| formula | system | theory | remark | result |
|---|---|---|---|---|
| a Ga vacancy near the interface of SiO2 on GaN(1-100) | 0.6 Å into the GaN from interface 2, at a site bonded to 3 N + 1 O | HSE06 | one site in one model; includes a wider rearrangement of the stack; not converged with the cell's size; this method missed its lab check | defect transition level (0/-3) above EV of GaN 3.01 eV; energy from the 0/-3 defect transition level up to the GaN CBM 0.20 eV; defect level (0/-3) above EV of a-SiO2 4.28 eV; depth of the (0/-3) defect level below the conduction band edge of amorphous SiO2 3.19 eV |
| V_N defect in the interface region of Al2O3 on GaN(0001) | in the GaN, 0.9 Å away from interface 2 with Al2O3, nitrogen face (000-1) | HSE06 | one site in one model; one charge is only metastable; this method missed its lab check | defect transition level (+1/0) above EV of GaN 3.43 eV; defect transition level (0/-1) above EV of GaN 3.86 eV |
| an N vacancy near the interface of Si3N4 on the polar faces of GaN | 2.2 Å into the amorphous Si3N4 from interface 2, the N face, (000-1), of GaN against Si3N4, at a site bonded to 3 Si | TASK | one site in one model; a nearby site is lower; a lower state of another sort isn't counted; its rebonding leaves an atom further out short of a bond; not converged with the cell's size; the same calculation in HSE06 missed its lab check | defect transition level (+3/+1) above EV of GaN 1.10 eV |
| V_O defect in the interface region of Al2SiO5 on GaN(0001) | 1.5 Å from interface 2 into the amorphous Al2SiO5, N-polar (000-1) GaN/Al2SiO5 interface, site with 2 Al + 1 Si neighbours | TASK | one site in one model; one charge is only metastable; the defect moves or rebonds away from this site; its rebonding leaves an atom further out short of a bond; a lower structure may be missing; the same calculation in HSE06 missed its lab check | defect transition level (+2/+1) above EV of GaN 3.99 eV |